DFT results

At the harmonic transition-state theory on optB88-vdW//rev-vdW-DF2 level, the reaction SiI* + H* → HI* + Si* on Ru/Si-terminated CsCl-type RuSi(110) (remark: the same calculation in rev-vdW-DF2 missed its lab check on barriers) shows a log10 of the forward rate constant in s⁻¹ (200 °C, per site at unit coverages) of -2.2, a log10 of the forward rate constant in s⁻¹ (300 °C, per site at unit coverages) of 0.5, a log10 of the forward rate constant in s⁻¹ (400 °C, per site at unit coverages) of 2.4 and a log10 of the backward rate constant in s⁻¹ (300 °C, per site at unit coverages) of 10.2.
According to RPBE ΔSCF on r2SCAN+rVV10 geometries, a C atom (bonded to H, 2 C and Ru, and to Mo of the surface; C-C 1.52 to 1.53 Å, C-Ru 2.12 Å, C-surface Mo 2.29 Å; one of 2 alike) of intact adsorbed (benzene)(1,3-cyclohexadiene)ruthenium on bare Mo(110) (coverage 0.89 per nm²) (remark: its lab check passed, but had no case like this; partly dissociated, with a bond stretched by over 18%) has a core-level C 1s binding energy (from the Fermi level, calibrated to one measured line) of 284.30 eV.
At the harmonic transition-state theory on r2SCAN+rVV10//rev-vdW-DF2 level, the reaction Mo((CH3)3CN)2(N(CH3)2)(NH2)* → Mo((CH3)3CN)2(NH2)* + N(CH3)2* on Mo/N-terminated β-Mo2N(001) (remark: the same calculation in rev-vdW-DF2 missed its lab check on barriers; the program warned about an electronic state) shows a log10 of the forward rate constant in s⁻¹ (200 °C) of 0.1, a log10 of the forward rate constant in s⁻¹ (300 °C) of 2.5, a log10 of the forward rate constant in s⁻¹ (400 °C) of 4.2 and a log10 of the backward rate constant in s⁻¹ (300 °C, per site at unit coverages) of 7.6.
At the DFT-r2SCAN level, an In atom (bonded to 6 O at 2.04 to 2.40 Å) in amorphous oxide of In and Ga in the atomic ratio 1:2 (defect-free, quenched sample 2) (remark: such values missed their lab check, which had only other elements; a learned potential made the glass) shows a quadrupole coupling C_Q of ¹¹⁵In of -290 MHz and a field-gradient asymmetry η of 0.43.
At the rev-vdW-DF2//r2SCAN+rVV10 level, the removal of one surface atom as H2O(g) on structurally rearranged amorphous SiO$_{2}$ carrying free OH groups after adsorbing 5.5 HF molecules per square nanometer (1.45 nm² cell) (remark: not checked against measurements; a rebuilt layer, which a real surface needn't reach; an upper bound; one patch of a glass that a learned potential made) shows a removal energy (at the easiest site found, with any ligands taken from the surface) of 0.41 eV.
According to r2SCAN + harmonic transition-state theory, interstitial F (F$_{i}$) diffusion in Cu (copper) in Fm$\bar{3}$m, no. 225 (remark: not checked against measurements; most of the impurity would be trapped at vacancies, so a measured diffusivity would be lower) has a log10 of the diffusivity in m²/s (100 °C) of -9.6, a log10 of the diffusivity in m²/s (400 °C) of -8.3, a log10 of the diffusivity in m²/s (800 °C) of -7.8, an activation energy of diffusion (Arrhenius slope at 400 °C) of 0.21 eV and a log10 of the diffusion prefactor D0 in m²/s (400 °C) of -6.8.
According to DFT (LDA), (Sc + P)-doped rutile TiO$_{2}$ (8-f.u. cell, Ti sites substituted with 1 Sc and 1 P) (lowest arrangement found, stress-free, space group Cm, the ideal rutile cell's axes a ≤ b) (remark: the same calculation in PBEsol on the r2SCAN+rVV10 structure missed its lab check) has an optical permittivity along a of 6.16, an optical permittivity along b of 6.16 and an optical permittivity along c of 7.46.
According to transition-state theory on HSE06-D3(BJ)//r2SCAN+rVV10 (no better than guessing on published processes), the initial uptake of HfCl4 after the inhibitor butylphosphonic acid (100 Pa; a layer with a one-molecule gap in each cell wherever it stays) on amorphous MoO3 with 4.1 OH per nm² (a model of molybdenum's native oxide) versus amorphous SiO2 with 4.1 OH per nm² (precursor at 10 Pa) (remark: r2SCAN+rVV10 missed its lab check on sticking probabilities; first steps on ideal surfaces, not a film's selectivity; one patch of a glass that a learned potential made; the slab has a lower form; this approach missed its lab check on selectivity; uptake on SiO2 may be too high; uptake on oxidised Mo is rough) has a log10 of the uptake rate on oxidised Mo over that on SiO2 (150 °C) of 0.0, a log10 of the uptake rate on oxidised Mo over that on SiO2 (250 °C) of 0.0 and a log10 of the uptake rate on oxidised Mo over that on SiO2 (350 °C) of 0.0.
At the PBEsol (partly with r2SCAN force constants) + T-matrix and Boltzmann transport level, W on the Sn site in rutile tin(IV) oxide (charge +2, no free-carrier scattering, 1e20 defects/cm³, averaged over directions) (remark: the same calculation in r2SCAN missed its lab check on dopants that give free carriers; the defect's scattering is probably a little low; the change in the bonds probably reaches beyond the atoms calculated) shows a reduction of the lattice thermal conductivity at 300 K of 30 % and an added thermal resistivity at 300 K of 11 m K/kW.
At the HSE06 (partly with r2SCAN force constants) + T-matrix level, W on the Ge site in zinc-blende Ge$_{0.5}$Si$_{0.5}$ in F$\bar{4}$3m, no. 216 (ordered model, neutral, 2 unpaired electrons) (remark: not checked against measurements; leaves out scattering by the defect's spin or reorientation; from a small supercell, whose images affect the defect strongly; the real, disordered material conducts heat much less well) shows a resonant phonon-scattering frequency of 2.1 THz.
At the PW6B95-D3(BJ)//ωB97X-D3(BJ) level, gas-phase ligand exchange between HfCl$_{4}$ and Al(N(CH$_{3}$)$_{2}$)3 to form Hf(N(CH$_{3}$)$_{2}$)Cl$_{3}$ and Al(N(CH$_{3}$)$_{2}$)2Cl (remark: not checked against measurements) shows a reaction enthalpy at 298 K of -18.0 kJ/mol.
At the r2SCAN ΔSCF level, an oxygen divacancy (V$_{O}$–V$_{O}$) in wurtzite zinc monoxide in P6$_{3}$mc, no. 186 (charge +2, atom: O with 4 Zn at 1.89 to 2.03 Å, 3.2 Å from the defect) (remark: such values missed their lab check) shows a core-level O 1s binding-energy shift (relative to the perfect crystal) of 0.88 eV, an initial-state part of the O 1s shift (relative to the perfect crystal) of 1.02 eV and a final-state (screening) part of the O 1s shift (relative to the perfect crystal) of -0.14 eV.
According to RPBE-D3//r2SCAN+rVV10, AlEt3 adsorbed on Ge(100)-(2×1), with one Cl on each dimer atom (coverage 0.78 per nm², intact) (remark: not checked against measurements; counts from the monomer, though the vapour can be largely dimers; at best metastable, as a reacted form is lower in r2SCAN+rVV10) has an adsorption energy (negative if bound) of -0.47 eV.
According to r2SCAN on HSE06 geometries, the vacancy-H pair (V$_{N}$–H$_{i}$) in hexagonal boron nitride (at the measured lattice, charge -1, spin 1/2, about Cs symmetry, nucleus: N with 3 B at 1.45 to 1.58 Å, 1.58 Å from the atom with the most spin, mean of 2 alike) (remark: in a test radical the isotropic part was over 25% off the all-electron value) has an isotropic ¹⁴N hyperfine coupling a of -1.68 MHz and an axial ¹⁴N hyperfine coupling b (A∥ = a + 2b) of 0.29 MHz.
At the DFT-r2SCAN level, a B interstitial defect in RhSi (rhodium monosilicide) in Pnma, no. 62 (most stable site, B next to 4 Si and 5 Rh) shows a Bader charge of B of -0.41 e and a Bader volume of B of 7.4 Å³.
At the DFT-r2SCAN level, the Zr vacancy on Si-terminated C49 ZrSi2(021) (ideal cut) (remark: not checked against measurements; its lowest form is Si vacancy plus Si on Zr's site; a lower form of the defect may exist; may not be converged with the cell's size; another, rearranged cut of this plane is lower; this ideal face wouldn't be stable in equilibrium) shows an effective formation energy (against the bulk, stoichiometric crystal at 300 °C) of 0.55 eV.
According to harmonic transition-state theory on rev-vdW-DF2, HCN(a) → CN(a) + H(a) on the Ru(10$\bar{1}$5) facet (remark: this method missed its lab check on barriers) has a log10 of the forward rate constant in s⁻¹ (200 °C) of 11.1, a log10 of the forward rate constant in s⁻¹ (300 °C) of 11.5, a log10 of the forward rate constant in s⁻¹ (400 °C) of 11.8, a log10 of the backward rate constant in s⁻¹ (300 °C, per site at unit coverages) of 6.5 and a log10 of the reaction probability per collision from the gas (300 °C) of 0.0.
At the RPBE//rev-vdW-DF2 level, *AlH → *Al + *H on the mixed Al/Ir-terminated IrAl(110) surface (remark: an earlier saddle may be higher; only an estimate, as no saddle converged) shows an activation barrier from the adsorbed reactant of 0.48 eV.
At the ωB97M-V//ωB97X-D3(BJ) level, gaseous W(O)H2 (name: dihydridooxotungsten) (remark: a ground state's spin is unsure) shows a change in the anion's energy on relaxing from the neutral's geometry of -0.03 eV.
According to RPBE, the Σ9 (221)[1-10] symmetric tilt grain boundary in bcc Ta (remark: not checked against measurements; the work of separation may be too high; may not be converged; may depend on the cell's size) has a work of separation of 3.78 J/m².
According to r2SCAN-D4/SMD//B3LYP-D4 with no outer waters, the aqueous conversion of [Y(OH)4(H2O)2]⁻ (distorted octahedral, singlet) to [Y(OH)4]⁻ (tetrahedral, singlet) (balanced by liquid water) (remark: not checked against measurements) has a standard Gibbs energy change at 25 °C of -0.6 kJ/mol.
At the LAK on r2SCAN geometries level, a Zn atom (bonded to 4 O; 3.72 Å from the defect) at an O vacancy holding one H (charge -1; as H on metal; the missing O was bonded to 1 In, 1 Ga and 1 Zn; nearest metals In at 1.7 Å, Ga at 1.8 Å, Zn at 2.1 Å, Zn at 2.8 Å and Ga at 3.1 Å) in a-InGaZnO$_{4}$ (cooling rate 3 K/ps) (remark: such values missed their lab check; a learned potential made the glass; metals trap two of the electrons, and in HSE06 such forms are almost never as stable as charge +1) shows a quadrupole coupling C_Q of ⁶⁷Zn of 17.2 MHz.
At the r2SCAN+rVV10//rev-vdW-DF2 level, splitting of chemisorbed SiF$_{2}$I$_{2}$ into adsorbed SiF$_{2}$I and an iodine adatom on Si-terminated MoSi$_{2}$(112) with the tetragonal structure (remark: the same calculation in rev-vdW-DF2 missed its lab check) shows an activation barrier from the adsorbed reactant of 0.31 eV and an energy of the transition state relative to the gas-phase reactant of -0.25 eV.
According to r2SCAN+rVV10//rev-vdW-DF2, the SiI$_{3}$N(CH$_{3}$)$_{2}$/TiSi$_{2}$(021) adsorption system (C49 phase, Si outermost layer, axes ordered a < c < b) (remark: the same calculation in rev-vdW-DF2 missed its lab check; some starts fell apart, so it may be short-lived) has an adsorption energy (negative if bound) of -0.78 eV and a formation energy (against CH4(g), NH3(g), SiH4(g), HI(g) and H2(g)) of -1.31 eV.